Computed values

* MnFe2IrB2 (I41md): r2SCAN (remark: the magnetic order is undecided) largest atomic moment 2.89 μB, magnetisation 1.64 T, size of the spin polarisation at Fermi level 34 %, lead of parallel spins over the best other order 1 meV per magnetic atom
* ordered Sn0.5Ge0.25Si0.25 (Cm): r2SCAN density 5.05 g/cm³, energy above competing phases 67 meV/atom, cohesive energy 3.70 eV/atom
* AgAlO2 (Pna21): r2SCAN density 5.44 g/cm³, energy above competing phases 83 meV/atom, cohesive energy 5.13 eV/atom
* BaTmFe2O5 (Pmma): r²SCAN+U (remark: 4f moments left out) largest atomic moment 3.74 μB, magnetisation 0.00 T, lead of parallel spins over the best other order -176 meV per magnetic atom